First-principles data

1. orthorhombic vanadium phosphide (No. 62): DFT-PBEsol (remark: doubtful) electron-phonon coupling constant λ 0.241, electrons' mean free path at 300 K 6.027 nm
2. triclinic HfZrTiTe₃S₃ (No. 1): rVV10 density of states within about 0.4 eV of the Fermi level 0.348 states/eV per atom, highest zone-centre vibration of the computed cell 297.4 cm⁻¹, energy of mixing from HfZrTiS6 and HfZrTiTe6 in the P312 structure 14.37 meV/atom
3. triclinic Ga₂TeS₅ (No. 1): DFT-r2SCAN electron effective mass 0.88 electron masses
4. Ag2SnS2Se (Cmc21): DFT-PBEsol shear modulus (Hill average) 13.58 GPa, Young's modulus (Hill average) 37.74 GPa, Poisson's ratio (Hill average) 0.389, longitudinal speed of sound in a polycrystal 3.740 km/s, transverse speed of sound in a polycrystal 1.592 km/s, elastic Debye temperature 184.0 K
5. monoclinic B₄N₃P (No. 8): evGW0@r2SCAN calculated band gap 2.00 eV
6. orthorhombic AlIn₃O₄Cl₄ (No. 42): HSE06+D3(BJ) volume 17.9 Å³ per atom
7. orthorhombic VMoGe₄ (No. 65): OFR2 formation energy -0.11 eV per atom
8. AgCuAl4 (P4/mcc): DFT-HSE06 formation energy -0.04 eV per atom
9. tetragonal Na₂ZnSnS₄ (No. 121): DFT-r2SCAN static dielectric constant 7.0
10. hexagonal Lu₂In (No. 194): DFT-HSE06 volume 26.7 Å³ per atom
11. trigonal Hf₄Al₂CB (No. 164): DFT-HSE06 calculated band gap 0.00 eV
12. Ni3In2Ge (P6/mmm), on the lattice of Ni3In2Sn: AM05 magnetic moment 0.00 μB per atom
13. Sc6CoO12 (R-3): OFR2 density of states within about 0.4 eV of the Fermi level 0.447 states/eV per atom, spin polarisation near the Fermi level -63.74 %, largest spin moment on one atom 1.438 μB
14. IrCuZnAl (I-4m2), on the lattice of IrCuZnGa: DFT-PBEsol density of states within about 0.2 eV of the Fermi level 0.304 states/eV per atom, mean Fermi velocity 7.199 10⁵ m/s
15. RbBa2TaO5 (Immm): DSH calculated smallest direct gap 6.231 eV
16. 4H-zinc sulfide, +3.6% equibiaxial strain in (0001): DFT (LDA) energy relative to the unstrained cell 23.51 meV/atom, mean in-plane stress, positive in tension 5.272 GPa
17. tetragonal Mg₂SnGeP₄ (No. 82): PET-OMAD-S (machine-learned potential) (remark: without LO-TO splitting) highest zone-center phonon 370 cm⁻¹
18. trigonal MoVS₂Se₂ (No. 156), at p = 3 GPa: optB86b-vdW density of states within about 0.2 eV of the Fermi level 0.347 states/eV per atom, spin polarisation near the Fermi level -34.96 %, largest spin moment on one atom 0.662 μB
19. tetragonal CuAl₂AsS₂ (No. 119): r2SCAN+D3(BJ)+SOC electron effective mass 0.34 electron masses
20. rock-salt sodium chloride, +2.4% equibiaxial strain in (110): DD-RSH-CAM calculated band gap 8.56 eV; vs lab value: unstrained NaCl (Fm-3m): band gap 8.6 eV (298 K)
21. rhombohedral B₂PSb (No. 160): PET-OMAD-S (machine-learned potential) lowest optical phonon at the zone centre (negative if imaginary) 79.23 cm⁻¹
22. rutile tin dioxide (No. 136), +1.2% [001] uniaxial strain: GW (G0W0@r2SCAN) calculated smallest direct gap 2.856 eV; vs lab value: SnO2 (P42/mnm): band gap 3.7 eV (n-type)
23. tetragonal YTiSb (No. 129): optB88-vdW volume 23.2 Å³ per atom
24. rhombohedral strontium disilicide (No. 166): WC density of states within about 0.2 eV of the Fermi level 0.187 states/eV per atom